First-principles data

HSE06 gives Pt hopping between interstitial positions in theta-aluminium oxide (C2/m, #12) (path: the lowest for long-range travel along one line, charge +2) (remark: a rival form or path lies close; not checked against measurements) a lowest principal value of the saddle's elastic dipole less the ground state's orientation average (positive if it expands the crystal) of -20.7 eV, a middle principal value of the saddle's elastic dipole less the ground state's orientation average (positive if it expands the crystal) of -7.0 eV and a highest principal value of the saddle's elastic dipole less the ground state's orientation average (positive if it expands the crystal) of 13.5 eV.
PBEsol gives vacancy-assisted diffusion of substitutional In on Al sites in cubic aluminium arsenide (path: the lowest for long-range travel, charge -3) (remark: a rival form or path lies close; not checked against measurements) a lowest principal value of the saddle's elastic dipole less the ground state's orientation average (positive if it expands the crystal) of -4.0 eV, a middle principal value of the saddle's elastic dipole less the ground state's orientation average (positive if it expands the crystal) of -0.5 eV and a highest principal value of the saddle's elastic dipole less the ground state's orientation average (positive if it expands the crystal) of 3.0 eV.
PBEsol predicts that Ti hopping between interstitial positions in cubic yttrium(III) oxide (Ia-3, #206) (path: the lowest for long-range travel, charge +4) (remark: depends on the cell's size; not checked against measurements) has a lowest principal value of the saddle's elastic dipole less the ground state's orientation average (positive if it expands the crystal) of -13.8 eV, a middle principal value of the saddle's elastic dipole less the ground state's orientation average (positive if it expands the crystal) of -0.5 eV and a highest principal value of the saddle's elastic dipole less the ground state's orientation average (positive if it expands the crystal) of 12.6 eV.